DFT results

NH₂/OH/NH-terminated amorphous Si₂N₂O (1.7, 3.4 and 3.4 groups/nm², respectively), PH3 adsorbed, 1.18 nm² surface unit cell; transition-state theory on optB88-vdW//r²SCAN+rVV10 (remark: not checked against measurements; one patch of a glass that a learned potential made; the slab has a lower form); Arrhenius activation energy of molecular desorption (250 °C): 0.27 eV; log10 of the rate constant of molecular desorption in s⁻¹ (150 °C): 11.1; log10 of the rate constant of molecular desorption in s⁻¹ (250 °C): 11.8; log10 of the rate constant of molecular desorption in s⁻¹ (350 °C): 12.2; log10 of the rate constant of molecular desorption in s⁻¹ (450 °C): 12.4
a-Al₂O₃ with a surface OH coverage of 7.2 per nm², MoCl5 adsorbed on a full inhibitor layer of HCOOH (bound by HCOOH + OH* → CHO2* + H2O; 4.5 per nm²), less one molecule per cell,, 1.11 nm² surface unit cell; transition-state theory on rev-vdW-DF2//r²SCAN+rVV10 (remark: not checked against measurements; one patch of a glass that a learned potential made; the slab has a lower form; with estimated vibrations); Arrhenius activation energy of molecular desorption (400 °C): 1.30 eV; log10 of the rate constant of molecular desorption in s⁻¹ (250 °C): 4.9; log10 of the rate constant of molecular desorption in s⁻¹ (400 °C): 7.8; log10 of the rate constant of molecular desorption in s⁻¹ (550 °C): 9.5
clean (110) surface of molybdenum, tetrakis(dimethylamido)hafnium adsorbed on a full inhibitor layer of butanal (bound by butanal → C4H7O* + ½ H2; 5.9 per nm²), less one molecule per cell,, 1.54 nm² surface unit cell; transition-state theory on r²SCAN+rVV10 (remark: not checked against measurements; with estimated vibrations); Arrhenius activation energy of molecular desorption (250 °C): 0.66 eV; log10 of the prefactor of molecular desorption in s⁻¹ (250 °C): 19.1; log10 of the rate constant of molecular desorption in s⁻¹ (150 °C): 11.3; log10 of the rate constant of molecular desorption in s⁻¹ (250 °C): 12.8
clean (0001) surface of ruthenium, methoxo(methyl)bis(methylcyclopentadienyl)hafnium adsorbed on a full inhibitor layer of pyridine (bound by pyridine → pyridine*; 2.5 per nm²), 1.57 nm² surface unit cell; transition-state theory on rev-vdW-DF2//r²SCAN+rVV10 (remark: not checked against measurements; with estimated vibrations); Arrhenius activation energy of molecular desorption (250 °C): 0.64 eV; log10 of the rate constant of molecular desorption in s⁻¹ (150 °C): 11.1; log10 of the rate constant of molecular desorption in s⁻¹ (250 °C): 12.6
amorphous Si3N4 with 4.3 NH2 and 4.3 NH per nm², dicarbonyl(cyclopentadienyl)(ethyl)ruthenium adsorbed on a full inhibitor layer of acetylacetone (enol) (bound by Hacac + NH2* → C5H7O2* + NH3; 3.4 per nm²), less one molecule per cell,, 1.16 nm² cell; transition-state theory on ωB97M-V//r²SCAN+rVV10 (remark: not checked against measurements; one patch of a glass that a learned potential made; the slab has a lower form; with estimated vibrations); Arrhenius activation energy of molecular desorption (250 °C): 0.82 eV; log10 of the rate constant of molecular desorption in s⁻¹ (150 °C): 8.2; log10 of the rate constant of molecular desorption in s⁻¹ (250 °C): 10.1; log10 of the rate constant of molecular desorption in s⁻¹ (350 °C): 11.3
clean (110) surface of tungsten, MoCl5 adsorbed on a full inhibitor layer of butanethiol (bound by BuSH → C4H9* + S* + ½ H2; 2.7 per nm²), 1.48 nm² surface unit cell; transition-state theory on optB88-vdW//r²SCAN+rVV10 (remark: not checked against measurements; the inhibitors move aside, over an unknown barrier; with estimated vibrations); Arrhenius activation energy of molecular desorption (400 °C): 4.34 eV; log10 of the rate constant of molecular desorption in s⁻¹ (250 °C): -23.2; log10 of the rate constant of molecular desorption in s⁻¹ (400 °C): -13.8; log10 of the rate constant of molecular desorption in s⁻¹ (550 °C): -7.9
clean (111) surface of copper, bis(ethylcyclopentadienyl)ruthenium adsorbed on a full inhibitor layer of diethyl sulfide (bound by Et2S → C4H9S* + ½ H2; 2.7 per nm²), less one molecule per cell,, 1.48 nm² surface unit cell; transition-state theory on r²SCAN+rVV10 (remark: not checked against measurements; with estimated vibrations); Arrhenius activation energy of molecular desorption (250 °C): 0.95 eV; log10 of the prefactor of molecular desorption in s⁻¹ (250 °C): 18.2; log10 of the rate constant of molecular desorption in s⁻¹ (150 °C): 6.9; log10 of the rate constant of molecular desorption in s⁻¹ (250 °C): 9.1; log10 of the rate constant of molecular desorption in s⁻¹ (350 °C): 10.6
methylated amorphous SiO₂ with 2.8 × 10¹⁴ Si-CH₃/cm² and 1.4 × 10¹⁴ OH/cm² (SiOCH model), WCl5 adsorbed, 1.45 nm² surface unit cell; transition-state theory on optB88-vdW//r²SCAN+rVV10 (remark: not checked against measurements; one patch of a glass that a learned potential made; the slab may have a lower form); Arrhenius activation energy of molecular desorption (250 °C): 0.85 eV; log10 of the rate constant of molecular desorption in s⁻¹ (150 °C): 7.5; log10 of the rate constant of molecular desorption in s⁻¹ (250 °C): 9.4; log10 of the rate constant of molecular desorption in s⁻¹ (350 °C): 10.7; log10 of the rate constant of molecular desorption in s⁻¹ (450 °C): 11.7
clean (100)-oriented TiN surface, (benzene)(1,3-cyclohexadiene)ruthenium adsorbed on a full inhibitor layer of aniline (bound by aniline → C6H6N* + ½ H2; 4.5 per nm²), less one molecule per cell,, 1.78 nm² surface unit cell; transition-state theory on optB88-vdW//r²SCAN+rVV10 (remark: not checked against measurements; its electronic state is in doubt; with estimated vibrations); Arrhenius activation energy of molecular desorption (250 °C): 0.75 eV; log10 of the rate constant of molecular desorption in s⁻¹ (150 °C): 9.0; log10 of the rate constant of molecular desorption in s⁻¹ (250 °C): 10.7; log10 of the rate constant of molecular desorption in s⁻¹ (350 °C): 11.9
a-HfO₂ with a surface OH coverage of 6.7 per nm², HfI4 adsorbed on a full inhibitor layer of trimethoxy(propyl)silane (bound by Si(nPr)(OMe)3 + H* → SiC5H13O2* + CH4O; 2.5 per nm²), less one molecule per cell,, 1.19 nm² surface unit cell; transition-state theory on r²SCAN+rVV10 (remark: not checked against measurements; one patch of a glass that a learned potential made; with estimated vibrations); Arrhenius activation energy of molecular desorption (250 °C): 1.39 eV; log10 of the prefactor of molecular desorption in s⁻¹ (250 °C): 18.9; log10 of the rate constant of molecular desorption in s⁻¹ (150 °C): 2.3; log10 of the rate constant of molecular desorption in s⁻¹ (250 °C): 5.5; log10 of the rate constant of molecular desorption in s⁻¹ (350 °C): 7.7
Cu₂O(100) surface bearing 5.6 bridging OH groups per nm², representing the native oxide of copper, tricarbonyl(trimethylenemethane)ruthenium adsorbed on a full inhibitor layer of acetic acid (bound by AcOH + OH* → C2H3O2* + H2O; 5.6 per nm²), less one molecule per cell,, 1.43 nm² surface unit cell; transition-state theory on HSE06-D3(BJ)//r²SCAN+rVV10 (remark: not checked against measurements; with estimated vibrations); Arrhenius activation energy of molecular desorption (250 °C): 0.60 eV; log10 of the rate constant of molecular desorption in s⁻¹ (150 °C): 10.4; log10 of the rate constant of molecular desorption in s⁻¹ (250 °C): 11.8; log10 of the rate constant of molecular desorption in s⁻¹ (350 °C): 12.7
amorphous TiO2 with 4.1 OH per nm², tetrakis(dimethylamido)hafnium adsorbed on a full inhibitor layer of pyridine (bound by pyridine + H* → C5H6N*; 1.4 per nm²), 1.46 nm² cell; transition-state theory on r²SCAN+rVV10 (remark: not checked against measurements; one patch of a glass that a learned potential made; the reference layer relaxed to a lower form; with estimated vibrations); Arrhenius activation energy of molecular desorption (250 °C): 1.80 eV; log10 of the prefactor of molecular desorption in s⁻¹ (250 °C): 23.0; log10 of the rate constant of molecular desorption in s⁻¹ (150 °C): 1.6; log10 of the rate constant of molecular desorption in s⁻¹ (250 °C): 5.7; log10 of the rate constant of molecular desorption in s⁻¹ (350 °C): 8.4
hydroxylated monoclinic ZrO2(-111), with 4.5 bridging OH per nm², H2O adsorbed on a full inhibitor layer of butanal (bound by butanal + H* → C4H9O*; 3.0 per nm²), 1.33 nm² cell; transition-state theory on r²SCAN+rVV10 (remark: this method missed its lab check on layers' densities and losses); Arrhenius activation energy of molecular desorption (250 °C): 1.22 eV; log10 of the prefactor of molecular desorption in s⁻¹ (250 °C): 16.8; log10 of the rate constant of molecular desorption in s⁻¹ (150 °C): 2.2; log10 of the rate constant of molecular desorption in s⁻¹ (250 °C): 5.0; log10 of the rate constant of molecular desorption in s⁻¹ (350 °C): 6.9; log10 of the rate constant of molecular desorption in s⁻¹ (450 °C): 8.3
bare C54-TiSi2(001), tetrakis(dimethylamido)hafnium adsorbed on a full inhibitor layer of acetic acid (bound by AcOH → C2H3O2* + H*; 3.2 per nm²), less one molecule per cell,, 1.57 nm² cell; transition-state theory on r²SCAN+rVV10 (remark: not checked against measurements; the slab has a lower form; with estimated vibrations); Arrhenius activation energy of molecular desorption (250 °C): 1.62 eV; log10 of the prefactor of molecular desorption in s⁻¹ (250 °C): 24.1; log10 of the rate constant of molecular desorption in s⁻¹ (150 °C): 4.8; log10 of the rate constant of molecular desorption in s⁻¹ (250 °C): 8.5; log10 of the rate constant of molecular desorption in s⁻¹ (350 °C): 11.0